DFT results

At the DD-PBE0 on HSE06 geometries level, Cu on Hf's site in HfZrO4 in Pc (polar orthorhombic phase, Hf and Zr in alternate (001) planes, charge -2, spin 1/2, about C1 symmetry, nucleus: Cu with 5 O at 1.99 to 2.21 Å, part of the defect and with the most spin) (remark: transition-metal guests' couplings missed their lab check; the orbital term is left out, and may be large) shows an anisotropic part (A∥ − A_iso)/2 of the ⁶³Cu hyperfine interaction of -287 MHz.
According to r²SCAN on HSE06 geometries, Cu_Hf in baddeleyite-type HfO2 (charge -1, spin 1, about C1 symmetry, nucleus: Cu with 6 O at 1.92 to 2.31 Å, part of the defect and with the most spin) (remark: transition-metal guests' couplings missed their lab check; the ground state is unsure; the orbital term is left out, and may be large) has an anisotropic part (A∥ − A_iso)/2 of the ⁶³Cu hyperfine interaction of -12.8 MHz.
At the r²SCAN on HSE06 geometries level, Al on Si's site next to interstitial Cu in α-quartz SiO2 in P3221 (charge +1, spin 1/2, about C1 symmetry, nucleus: Cu with 3 O at 1.86 to 1.99 Å, part of the defect and with the most spin) (remark: transition-metal guests' couplings missed their lab check; the orbital term is left out, and may be large) shows an anisotropic part (A∥ − A_iso)/2 of the ⁶³Cu hyperfine interaction of -235 MHz.
At the PBEsol on HSE06 geometries level, Cu on Si's site in zinc-blende SiGe in F-43m (an ordered alloy, charge 0, spin 1/2, about Cs symmetry, nucleus: Cu with 4 Ge at 2.33 to 2.39 Å, part of the defect, 2.39 Å from the atom with the most spin) (remark: transition-metal guests' couplings missed their lab check; not the lowest state that a search found; not HSE06's ground state; probably depends on the cell's size; a mean over unlike nuclei or directions; sensitive to the k-mesh; rough, as it's sensitive to the k-mesh; the orbital term is left out, and may be large) shows an anisotropic part (A∥ − A_iso)/2 of the ⁶³Cu hyperfine interaction of 38.8 MHz.
At the PBEsol on HSE06 geometries level, Cu_Si in 4H-SiC (4H polytype, charge 0, spin 3/2, on the hexagonal site of Si, about C3v symmetry, nucleus: Cu with 4 C at 2.01 to 2.02 Å, part of the defect and with the most spin) (remark: transition-metal guests' couplings missed their lab check; the orbital term is left out, and may be large) shows an anisotropic part (A∥ − A_iso)/2 of the ⁶³Cu hyperfine interaction of -0.44 MHz.
At the r²SCAN on HSE06 geometries level, Cu_Al in alpha-Al2O3 in R-3c, no. 167 (charge -1, spin 1/2, about C1 symmetry, nucleus: Cu with 6 O at 1.92 to 2.16 Å, part of the defect and with the most spin) (remark: transition-metal guests' couplings missed their lab check; the orbital term is left out, and may be large) shows an anisotropic part (A∥ − A_iso)/2 of the ⁶³Cu hyperfine interaction of 278 MHz.
At the HSE06 level, Cu_Si in Si (charge -2, spin 1/2, about Cs symmetry, nucleus: Cu with 4 Si at 2.27 to 2.31 Å, part of the defect, 2.31 Å from the atom with the most spin) (remark: transition-metal guests' couplings missed their lab check; the orbital term is left out, and may be large) shows an anisotropic part (A∥ − A_iso)/2 of the ⁶³Cu hyperfine interaction of 66.4 MHz.
According to DD-PBE0 on HSE06 geometries, the Cu_Zn–v_Zn pair in O1 Zn1 (charge 0, spin 3/2, about C1 symmetry, nucleus: Cu with 4 O at 1.82 to 1.94 Å, part of the defect and with the most spin) (remark: transition-metal guests' couplings missed their lab check; sensitive to the k-mesh; rough, as it's sensitive to the k-mesh; the orbital term is left out, and may be large) has an anisotropic part (A∥ − A_iso)/2 of the ⁶³Cu hyperfine interaction of -26.7 MHz.